First-principles data

## Al$_8$LaPd$_2$ (space group #12)
DFT-r2SCAN results
absolute value of eQV_zz/h at the palladium nucleus: 21.9 MHz
highest Pd NQR frequency: 5.82 MHz

## BaCuLaSe$_2$Te (space group #63)
r²SCAN+rVV10 results
absolute value of eQV_zz/h at the lanthanum nucleus: 18.6 MHz
highest La NQR frequency: 3.74 MHz
electric field gradient (EFG) V$_{zz}$ at copper nuclei: -1.25 ×10²¹ V/m²
η of the EFG at Cu: 0.84
absolute value of eQV_zz/h at the copper nucleus: 6.64 MHz
highest Cu NQR frequency: 3.69 MHz

## double perovskite La$_2$LiO$_6$Sb
DFT-r2SCAN results
absolute value of eQV_zz/h at the lanthanum nucleus: 59.7 MHz
highest La NQR frequency: 12.7 MHz
electric field gradient (EFG) V$_{zz}$ at antimony nuclei: -1.45 ×10²¹ V/m²
η of the EFG at Sb: 0.65
absolute value of eQV_zz/h at the antimony nucleus: 19.0 MHz
highest Sb NQR frequency: 5.33 MHz

## C$_{22}$H$_{34}$Al$_2$N$_2$ (space group #2)
r²SCAN+rVV10 results
absolute value of eQV_zz/h at the aluminum nucleus: 22.3 MHz
highest Al NQR frequency: 6.69 MHz

## Cl$_4$F$_2$PtRb$_2$ (space group #139)
r²SCAN+rVV10 results
absolute value of eQV_zz/h at the chlorine nucleus: 50.9 MHz
highest Cl NQR frequency: 25.5 MHz
electric field gradient (EFG) V$_{zz}$ at fluorine nuclei: 22.3 ×10²¹ V/m²
η of the EFG at F: 0.00

## As$_2$CaNi$_2$Sr (space group #164)
DFT-r2SCAN results
absolute value of eQV_zz/h at the calcium nucleus: 0.943 MHz
highest Ca NQR frequency: 0.202 MHz
electric field gradient (EFG) V$_{zz}$ at nickel nuclei: 0.78 ×10²¹ V/m²
η of the EFG at Ni: 0.00
absolute value of eQV_zz/h at the nickel nucleus: 3.05 MHz
highest Ni NQR frequency: 1.52 MHz

## Ge$_2$In$_2$La (space group #164)
DFT-r2SCAN results
absolute value of eQV_zz/h at the indium nucleus: 30.8 MHz
highest In NQR frequency: 5.13 MHz
electric field gradient (EFG) V$_{zz}$ at germanium nuclei: -3.27 ×10²¹ V/m²
η of the EFG at Ge: 0.00
absolute value of eQV_zz/h at the germanium nucleus: 15.5 MHz
highest Ge NQR frequency: 2.58 MHz

## As$_4$Ga$_3$Zn (space group #121)
DFT-r2SCAN results
absolute value of eQV_zz/h at the arsenic nucleus: 40.1 MHz
highest As NQR frequency: 20.1 MHz

## BaCuMnSe$_3$ (space group #63)
DFT-r2SCAN results
absolute value of eQV_zz/h at the copper nucleus: 7.46 MHz
highest Cu NQR frequency: 3.82 MHz
electric field gradient (EFG) V$_{zz}$ at manganese nuclei: 1.55 ×10²¹ V/m²
η of the EFG at Mn: 0.50
absolute value of eQV_zz/h at the manganese nucleus: 12.4 MHz
highest Mn NQR frequency: 3.56 MHz

## CrAu14Zn (space group Amm2)
DFT-r2SCAN results
absolute value of eQV_zz/h at the zinc nucleus: 3.31 MHz
highest Zn NQR frequency: 0.882 MHz

## MnPdTe6 (space group R-3)
r²SCAN+rVV10 results
absolute value of eQV_zz/h at the palladium nucleus: 15.2 MHz
highest Pd NQR frequency: 4.55 MHz
electric field gradient (EFG) V$_{zz}$ at tellurium nuclei: -21.1 ×10²¹ V/m²
η of the EFG at Te: 0.73

## Cl$_4$I$_2$PtRb$_2$ (space group #139)
r²SCAN+rVV10 results
absolute value of eQV_zz/h at the iodine nucleus: 1396 MHz
highest I NQR frequency: 419 MHz
electric field gradient (EFG) V$_{zz}$ at chlorine nuclei: 25.8 ×10²¹ V/m²
η of the EFG at Cl: 0.10
absolute value of eQV_zz/h at the chlorine nucleus: 50.9 MHz
highest Cl NQR frequency: 25.5 MHz

## NbVS4 (space group Cmm2)
r²SCAN+rVV10 results
absolute value of eQV_zz/h at the vanadium nucleus: 6.10 MHz
highest V NQR frequency: 1.26 MHz

## InO$_7$P$_2$Rb (space group #14)
DFT-r2SCAN results
absolute value of eQV_zz/h at the indium nucleus: 54.6 MHz
highest In NQR frequency: 9.07 MHz

## LaPt$_2$Sc (space group #38)
DFT-r2SCAN results
absolute value of eQV_zz/h at the scandium nucleus: 4.18 MHz
highest Sc NQR frequency: 0.893 MHz

## Li$_3$LuS$_3$ (space group #148)
DFT-r2SCAN results
absolute value of eQV_zz/h at the lutetium nucleus: 129 MHz
highest Lu NQR frequency: 27.7 MHz
electric field gradient (EFG) V$_{zz}$ at sulfur nuclei: 1.45 ×10²¹ V/m²
η of the EFG at S: 0.88
absolute value of eQV_zz/h at the sulfur nucleus: 2.43 MHz
highest S NQR frequency: 1.36 MHz

## CaLaCrTaO6 (space group Pc)
r²SCAN+U results
absolute value of eQV_zz/h at the lanthanum nucleus: 51.2 MHz
highest La NQR frequency: 10.2 MHz
electric field gradient (EFG) V$_{zz}$ at chromium nuclei: -3.07 ×10²¹ V/m²
η of the EFG at Cr: 0.34
absolute value of eQV_zz/h at the chromium nucleus: 11.1 MHz
highest Cr NQR frequency: 5.67 MHz

## C$_2$La$_2$Mo (space group #136)
DFT-r2SCAN results
absolute value of eQV_zz/h at the molybdenum nucleus: 4.55 MHz
highest Mo NQR frequency: 1.26 MHz

## Na$_3$NpSb$_3$Se$_8$ (space group #166)
r²SCAN+rVV10 results
absolute value of eQV_zz/h at the antimony nucleus: 33.0 MHz
highest Sb NQR frequency: 9.42 MHz

## Mg$_2$MnN$_4$Nb (space group #10)
DFT-r2SCAN results
absolute value of eQV_zz/h at the niobium nucleus: 72.4 MHz
highest Nb NQR frequency: 12.0 MHz

## Ni(BrO$_4$)$_2$·6H$_2$O (space group #147)
r²SCAN+rVV10 results
absolute value of eQV_zz/h at the bromine nucleus: 1.67 MHz
highest Br NQR frequency: 0.835 MHz

## Ba$_2$Ga$_4$InZn$_3$ (space group #115)
DFT-r2SCAN results
absolute value of eQV_zz/h at the indium nucleus: 148 MHz
highest In NQR frequency: 24.7 MHz

## LaInBr (space group R-3m)
r²SCAN+rVV10 results
absolute value of eQV_zz/h at the indium nucleus: 53.5 MHz
highest In NQR frequency: 8.92 MHz
electric field gradient (EFG) V$_{zz}$ at bromine nuclei: -3.75 ×10²¹ V/m²
η of the EFG at Br: 0.00
absolute value of eQV_zz/h at the bromine nucleus: 28.0 MHz
highest Br NQR frequency: 14.0 MHz

## Br$_8$Ga$_2$InNa (space group #147)
r²SCAN+rVV10 results
absolute value of eQV_zz/h at the indium nucleus: 1.12 MHz
highest In NQR frequency: 0.186 MHz
electric field gradient (EFG) V$_{zz}$ at gallium nuclei: -0.51 ×10²¹ V/m²
η of the EFG at Ga: 0.00
absolute value of eQV_zz/h at the gallium nucleus: 2.11 MHz
highest Ga NQR frequency: 1.05 MHz